r²SCAN+U run on CaMg6V5O12 (Cm) finished: bulk modulus = 167 GPa
DFT-r2SCAN run on TaFeB (P-62m) finished: bulk modulus = 264 GPa
r²SCAN+rVV10 run on HgMn3Te4 (P-4m2) finished: bulk modulus = 42 GPa
DFT-r2SCAN run on K8SrCaW4ReO20(AsO4) (P1) finished: bulk modulus = 27 GPa
DFT-r2SCAN run on LiLaGe (F-43m), no spin finished: bulk modulus = 55 GPa
r²SCAN+rVV10 run on MgGa2As2 (R-3m) finished: bulk modulus = 68 GPa
DFT-r2SCAN run on LuYMgSnO6 (P21) finished: bulk modulus = 163 GPa
r²SCAN+U run on KNa2Tl5Co4W4O20 (P1) finished: bulk modulus = 40 GPa
r²SCAN+U run on Ni2SiO4 (Pnma) finished: bulk modulus = 162 GPa [expt.: bulk modulus 165.3 GPa (olivine, single crystal, 298 K, adiabatic, Hill average of single-crystal constants, Brillouin scattering)]
DFT-r2SCAN run on Re2CN3 (P21) finished: bulk modulus = 378 GPa
DFT-r2SCAN run on MnCo7Al6 (R-3) finished: bulk modulus = 191 GPa
DFT-r2SCAN run on Gd2SiO5 (P21/c) finished: bulk modulus = 138 GPa
DFT-r2SCAN run on V11Mn8Al5 (P4/mmm) finished: bulk modulus = 108 GPa
r²SCAN+U run on MnFeIn2O6 (P-6m2) finished: bulk modulus = 188 GPa
DFT-r2SCAN run on MnPd2Zn (Pmma) finished: bulk modulus = 142 GPa
r²SCAN+U run on ZnV5(PO4)4 (C2/m) finished: bulk modulus = 152 GPa